Simulation summary

Calculations on the Si₂CGe (112̄0) surface (space group No. 156) (6.9 Å film) with LDA yield an E_vac − E_CBM of 4.44 eV. With HSE, we obtain for the Ge₂Sc₂Se₂Te₃ (010) surface (space group No. 8) (8.5 Å film) an E_vac − E_CBM of 3.51 eV. Calculations on the (100) surface of FeTeS (space group Pmn21) (3.6 Å film) with LDA+U (remark: doubtful) yield an E_vac − E_CBM of 4.80 eV. Calculations on the B1 NaH (001) surface (21.6 Å film) with r²SCAN yield an E_vac − E_CBM of 0.60 eV. With PBE0@PBE, we obtain for the (11-20) surface of NaNbO3 (space group R3c) (8.1 Å film) an E_vac − E_CBM of 3.29 eV. Calculations on the CdHfO₃ (112̄0) surface (space group No. 161) (5.5 Å film) with GGA-PBEsol yield an E_vac − E_CBM of 3.93 eV. With GGA-PBE, we obtain for the (11-20) surface of Pb2SeTe (space group R-3m) (8.9 Å film) an E_vac − E_CBM of 3.78 eV. Calculations on the Li₂ZrMoO₆ (112̄0) surface (space group No. 148) (5.1 Å film) with HSE06@PBE yield an E_vac − E_CBM of 2.82 eV. Calculations on the wurtzite AlAs (101̄0) surface (10.3 Å film) with LDA (remark: doubtful: the k-points may have missed a band edge, or a crossing of bands) yield an E_vac − E_CBM of 4.05 eV. When AlAs (F-43m) is measured, the electron affinity is 3.5 eV (approximate value). Calculations on a two-dimensional crystal of AlGa₃Te₂SeS with GGA-PBEsol (remark: doubtful) yield an E_vac − E_CBM of 4.13 eV. With GGA-PBEsol, we obtain for the HfTiO₄ (010) surface (space group No. 11) (7.7 Å film) an E_vac − E_CBM of 3.63 eV. With SCAN, we obtain for the Al₆SbAs₅ (101̄0) surface (space group No. 157) (12.2 Å film) an E_vac − E_CBM of 3.85 eV. Calculations on the CdHgZnTe₃ (112̄0) surface (space group No. 156) (4.5 Å film) with HSEsol yield an E_vac − E_CBM of 3.22 eV. With PBE+D3(BJ), we obtain for the Ga₂CS (112̄0) surface (space group No. 160) (8.8 Å film) an E_vac − E_CBM of 4.36 eV. Calculations on a sheet of MoSeTe (space group R3m) (2 layers) with r²SCAN (remark: doubtful) yield an E_vac − E_CBM of 3.44 eV. With RPBE, we obtain for the (100) surface of Pb2SnSe3 (space group Immm) (8.5 Å film) an E_vac − E_CBM of 3.21 eV. Calculations on the Sc₂AlN₃ (010) surface (space group No. 71) (4.5 Å film) with GGA-PBE yield an E_vac − E_CBM of 2.58 eV. Calculations on the (001) surface of orthorhombic-I HfO2 (space group Pbca) (15.1 Å film) with GGA-PBEsol yield an E_vac − E_CBM of 3.86 eV. In the lab, HfO2 (phase not stated) shows an electron affinity of 2.5 eV. With GGA-PBE, we obtain for the CdHgZn₃S₅ (112̄0) surface (space group No. 160) (7.8 Å film) an E_vac − E_CBM of 3.86 eV. With GGA-PBE, we obtain for a two-dimensional crystal of Ge₂S₃Se (remark: doubtful) an E_vac − E_CBM of 5.66 eV. With GGA-PBEsol, we obtain for the (100) surface of ZnCl2 (space group Pna21) (12.8 Å film) an E_vac − E_CBM of 3.94 eV. With PBE+rVV10L, we obtain for the (010) surface of GeSi2 (space group Imm2) (11.8 Å film, hydrogen-capped) an E_vac − E_CBM of 3.65 eV. With HSE06@PBE, we obtain for the LiZnN (110) surface (space group No. 216) (10.3 Å film) an E_vac − E_CBM of 2.94 eV. With RPBE, we obtain for the (001) facet of karrooite (MgTi₂O₅) (space group No. 63) (10.1 Å film) an E_vac − E_CBM of 3.94 eV. Calculations on the ZnGeCSe (112̄0) surface (space group No. 160) (5.3 Å film) with GGA-PBE yield an E_vac − E_CBM of 4.33 eV. With GGA-PBE, we obtain for the (110) surface of LiGaS2 (space group I-42d) (8.0 Å film) an E_vac − E_CBM of 3.60 eV. Calculations on the BaAgAs (112̄0) surface (space group No. 194) (9.1 Å film) with HSE06+D3(BJ) yield an E_vac − E_CBM of 2.66 eV. Calculations on the cubic ScN (001) surface (9.0 Å film) with optB88-vdW yield an E_vac − E_CBM of 3.37 eV. Calculations on a two-dimensional crystal of Hf₂Pt₂Se₇S with PW91 (remark: doubtful) yield an E_vac − E_CBM of 4.75 eV. With HSE06@PBE, we obtain for the MgCdSSe (112̄0) surface (space group No. 156) (8.3 Å film) an E_vac − E_CBM of 3.64 eV. Calculations on the ZrHfO₄ (010) surface (space group No. 59) (7.1 Å film) with GGA-PBE yield an E_vac − E_CBM of 2.29 eV. With HSE, we obtain for a two-dimensional crystal of In₂S₃ (space group No. 166) (2 layers) an E_vac − E_CBM of 5.61 eV.